Calculated properties

* rhombohedral NbCrO3 [R-3]: WC magnetic moment 0.49 μB/atom
* monoclinic Ni6Co2FeMn [P21/m]: r2SCAN V/N 11.0 Å3/atom
* AgCd2AlSe4 [Cm]: PBEsol formation energy -0.52 eV/atom
* monoclinic C8H10 [P21/c]: r2SCAN+D3(BJ) calculated band-gap energy 4.51 eV